First-principles data

[r2SCAN+rVV10] In2Ga6AsSb7 (Cm), neutral Sb vacancy (site 1 of 7), 48-atom cell, from the pure elements (remark: doubtful): formation energy = 3.21 eV